Computed values

DFT (r2SCAN) gives a metal with a share of the trapped electrons at an O vacancy holding one H (charge -1; with two electrons trapped on metals) in InGaZnO$_{4}$ (amorphous, quench rate = 270 K/ps) (remark: such values missed their lab check, which had only other elements; a learned potential made the glass; most sites may ionize in a larger cell; some sites aren't minima in HSE06; most sites include a lasting rearrangement of the glass; most sites are probably less stable than at charge +1) a size of the quadrupole coupling C_Q of ¹¹⁵In (mean over the 7 sites where it's bonded to 5 O) of 265 MHz.